optB88-vdW//r²SCAN+rVV10 run on a-HfO2 with a surface OH coverage of 6.7 per nm², reaction O-H* + HfCpCl3 → O-HfCl3* + CpH (HfCpCl3 = trichloro(cyclopentadienyl)hafnium) at a full inhibitor layer of butanethiol (bound by BuSH + OH* → C4H9S* + H2O; 3.3 per nm²), 1.19 nm² periodic slab model (remark: not checked against measurements; a surface atom is drawn up, over an unknown barrier; one patch of a glass that a learned potential made) finished: reaction energy (from the separated reactants to the adsorbed products) = -0.04 eV
transition-state theory on optB88-vdW//r²SCAN+rVV10 run on TiN(111) surface with 1 ML of F at the lattice positions of the next N layer, reaction MoOCl4 → MoCl4* + O* (in which further bonds part too), 0.93 nm² slab cell, gas phase at 10 Pa (remark: r2SCAN+rVV10 missed its lab check on sticking probabilities; a structure isn't fully relaxed; includes a rearrangement of the surface; its electronic state is in doubt; other bonds change too; the path was followed in a higher electronic state; the saddle may be that of another motion) finished: log10 of the net rate per site in s⁻¹, ignoring competing reactions (150 °C) = 4.0, log10 of the net rate per site in s⁻¹, ignoring competing reactions (250 °C) = 3.2, log10 of the net rate per site in s⁻¹, ignoring competing reactions (350 °C) = 2.5, log10 of the net rate per site in s⁻¹, ignoring competing reactions (450 °C) = 1.2